At the r2SCAN+rVV10 level, polar o-HfO2 with 12.5% of the cations replaced by Y and 3.12% of the O sites left vacant as compensation ((001) thin film under +2% biaxial strain, one quasirandom Hf28Y4O62 supercell) shows a mean Bader net atomic charge on yttrium of 2.25 e, a mean Bader net atomic charge on hafnium of 2.72 e and a mean Bader net atomic charge on oxygen of -1.38 e.